formula, symmetry, case, functional, remark, result
adsorbed Ta(CH2) on ε-TaN(10-11) (N termination), -, -, rev-vdW-DF2, -, "net QTAIM charge on the adsorbate 0.57 e; work-function difference between the surface with and without the adsorbate, one adsorbate per 1.12 nm² -0.22 eV; largest harmonic frequency of the adsorbed species 3071 cm-1"
formation of RuH(CH2CHCH2)2(OH) from Ru(CH2CHCH2)2 and H2O by gas-phase oxidative addition, -, -, transition-state theory with Eckart tunneling on PBE0-D3(BJ)//ωB97X-D3(BJ), the same calculation in ωB97M-V missed its lab check on rates; may be far slower at low pressure, log10 of the high-pressure-limit rate constant (cm³ molecule⁻¹ s⁻¹) at 100 °C -18.5; log10 of the high-pressure-limit rate constant (cm³ molecule⁻¹ s⁻¹) at 200 °C -17.6; log10 of the high-pressure-limit rate constant (cm³ molecule⁻¹ s⁻¹) at 300 °C -16.9; log10 of the high-pressure-limit rate constant (cm³ molecule⁻¹ s⁻¹) at 400 °C -16.3
freestanding (101)-oriented tetragonal Hf0.5Zr0.5O2 (P42/nmc) thin film with a thickness of 6 cation layers, -, "indexed on a 3.6 × 3.6 × 5.2 Å cell, Hf and Zr in alternate planes, bare, doped with 1 Y for Hf and 1 interstitial H per 45 Å² cell, dopants in the second cation layer", r2SCAN+rVV10, not checked against measurements; the doped film is only metastable, "average bond-vector distortion on doping, cation layer 1 counted from the dopant side 0.43 angstrom; average bond-vector distortion on doping, cation layer 2 counted from the dopant side 0.36 angstrom; average bond-vector distortion on doping, cation layer 3 counted from the dopant side 0.12 angstrom; average bond-vector distortion on doping, cation layer 4 counted from the dopant side 0.04 angstrom; average bond-vector distortion on doping, cation layer 5 counted from the dopant side 0.02 angstrom; average bond-vector distortion on doping, cation layer 6 counted from the dopant side 0.02 angstrom"
"In-Ga-Zn oxide (amorphous, 2:3:1 metal atomic ratio)", -, "O atom (neighbours Ga at 1.84 Å (which has 4 O), Ga at 2.05 Å (5 O), Zn at 2.14 Å (5 O), Zn at 2.34 Å (4 O)), defect-free, melt-quenched sample 3, broadened by 1 eV, energy scale aligned to the experimental peak of ZnO", r2SCAN with a full core hole, such values missed their lab check; a learned potential made the glass, oxygen K-edge XAS onset (0.25 Mb cross-section threshold) 532.15 eV; spectral centroid Ec of the oxygen K-edge absorption in the range 528 to 548 eV 538.36 eV; 1st peak energy in O K-XANES (of 3 peaks) 534.5 eV; hν at the 2nd of 3 O K-edge absorption maxima 539.4 eV; O K-edge XANES peak position (peak 3 of 3) 541.3 eV
bare Rh(111), -, "N atom (in NH2; bonded to 2 H, and to 2 Rh of the surface) of the adsorbed product of the step NH3 → NH2* + H* (NH3 dissociates at a bond to H), coverage 1.01 per nm²", RPBE ΔSCF on r2SCAN+rVV10 geometries, the product may have lower forms, "EB(N 1s) (EF = 0, calibrated to one experimental line) 398.12 eV"
amorphous Ga-Zn-O with Ga:Zn = 2:1, -, "O atom (bonded to 2 Ga and 1 Zn; 3.07 Å from the defect) at interstitial H (charge -1; as a hydroxyl; nearest metals Ga at 2.2 Å, Ga at 2.2 Å, Zn at 2.4 Å, Ga at 2.9 Å and Ga at 3.1 Å)", DFT (r2SCAN), such values missed their lab check; a learned potential made the glass; metals trap two of the electrons, C_Q(¹⁷O) 5.85 MHz; ηQ 0.31
one additional Br atom incorporated in an amorphous Ti37Al27C36 matrix, -, "in one cell, at the highest saddle of the easiest endless path, with nearby atoms Al 2.35, Ti 2.44, Al 2.60, Ti 2.64, Al 2.69 Å away, without zero-point energy", PBEsol on rescaled r2SCAN geometries, "not checked against measurements; a most stable site has a host atom moved to another place, and a lower one may have been missed; for H in metallic glasses such barriers are mostly above the measured ones; a learned potential made the glass", Ea for diffusion 4.20 eV
first transition state in the aqueous cleavage of the Ge-O bond of Ge(OH)F2-OSiH3 (a cluster model of SiGe's oxide) by HCl, -, "3 further explicit waters, etchant at 1 mol/L, its parts already together, associative path; at this point: Ge-Cl forms", ωB97M-V/SMD//B3LYP-D4, -, Ge-O Wiberg bond order (bond to the leaving group) 0.76; IAO-derived charge of the germanium center 1.91 e; q_IAO(leaving O) -0.95 e; Wiberg bond index of the forming Ge–Cl bond 0.04
monoclinic ZrO2, P2_1/c, "Ir-on-Zr substitution, charge -2, spin 1/2, about C1 symmetry, nucleus: Zr with 7 O at 2.05 to 2.22 Å, 3.58 Å from the atom with the most spin", hybrid DFT (HSE06), hardly checked against measurements for such a metal; this charge is never the stable one; the isotropic part lacks core polarization, axial hyperfine parameter b of ⁹¹Zr (defined by A∥ = a + 2b) -0.80 MHz
HfSiO4, I41/amd, "Si on Hf's site next to a vacancy of Hf, charge 0, spin 1, about C1 symmetry, nucleus: Si with 4 O at 1.61 to 1.70 Å, 1.7 Å from the atom with the most spin", hybrid DFT (HSE06), -, N↑ − N↓ in the atom's Voronoi cell -0.005 electrons; Ns↑ − Ns↓ in the atom's PAW sphere -0.004 electrons; integrated p spin density inside the atomic PAW sphere -0.009 electrons; Nd↑ − Nd↓ in the atom's PAW sphere 0.002 electrons
substitutional Zr at the Rh site of the Σ5 (310)[001] symmetric tilt grain boundary in CsCl-type RhAl, -, "Rh substitutional site, 1.3 Å off the boundary plane, 1 solute/0.84 nm²", DFT (r2SCAN), not checked against measurements, segregation energy relative to a substitutional site in bulk RhAl (negative = favorable segregation) -2.42 eV
"rock salt-type GaN:Mg,Sn (25% Mg, 25% Sn, relative to all cations)", -, "no applied stress, one SQS realization with cell contents Ga24Mg12Sn12N48", HSE06 on r2SCAN+rVV10 geometries, the same calculation in r2SCAN+rVV10 missed its lab check, relative energy (wurtzite phase = 0) 461.4 meV per formula unit
isolated Ta adatom at the A-type step (square microfacet) of Cu(111), -, -, transition-state theory on PBEsol with r2SCAN+rVV10's prefactor, "the same calculation in r2SCAN+rVV10 missed its lab check on barriers; the adatom is metastable, as it's lower once it enters or rearranges the surface; functionals disagree on its spin", "hopping rate per path along the step edge, at its foot, at 25 °C 3.7e+06 s⁻¹; hopping rate per path along the step edge, at its foot, at 100 °C 5.3e+07 s⁻¹; hopping rate per path along the step edge, at its foot, at 250 °C 1.1e+09 s⁻¹; hopping rate per path along the step edge, at its foot, at 400 °C 6e+09 s⁻¹"
β-Si3N4(0001) surface terminated with 6.0 NH2 and 6.0 NH per nm², -, "band of the rock of CH3 bonded to N (the 2nd highest in wavenumber of 3 such; 2 modes per cell) at the reacting site before the step N-Hf(NH2)(NMe2)2* + NH3 → N-Hf(NH2)2(NMe2)* + HNMe2 (earlier: Hf(NMe2)4 binds at N-H and loses NMe2 as HNMe2, then NH3 replaces the grafted group's NMe2 with NH2, releasing HNMe2), simulation cell of 1.5 nm²", rev-vdW-DF2, not checked against measurements, IIR per cell (E ⊥ surface) 3.4 km/mol
InGaZnO4 (space group R3m) doped with 1.4×10²¹ cm⁻³ P on 11.1% of the In sites, -, "gallium and zinc occupying different crystal layers, neutral dopant superlattice, r2SCAN cell parameters of the undoped host, site symmetry m (Cs), SOC excluded", LAK on r2SCAN geometries, "not checked against measurements; another form is close in energy, and other methods may prefer it", "ΔE_VBM (doped minus undoped, host cores aligned) 0.045 eV; spectral weight PKm(k) of the valence band edge state 74 %; percentage contribution of phosphorus to the valence band maximum (VBM) 0.2 %"
activated complex through which WBr5 and SiH2Cl2 exchange ligands in the gas phase to form WBr4Cl and SiH2BrCl, -, on the doublet potential energy surface, ωB97X-D3(BJ), -, magnitude of the imaginary wavenumber 131 cm-1; overall charge on the first reactant's atoms by Hirshfeld (stockholder) partitioning 0.03 e; net spin population on the first reactant fragment 0.96